Computed values

* Ba3Al2Ge3 (Cmcm, no. 63), (010)-oriented surface: DFT (PBEsol) surface energy γ 0.3 J m-2
* SrHgGe (P63mc), (10-12) surface: r2SCAN meta-GGA surface energy γ 0.7 J m-2
* Mg16Ti7GeO32 (C2, no. 5), (001)-oriented surface: r2SCAN meta-GGA surface energy γ 1.2 J m-2
* NbBe4 (I4/mmm, no. 139), (101)-oriented surface: r2SCAN meta-GGA surface energy γ 2.9 J m-2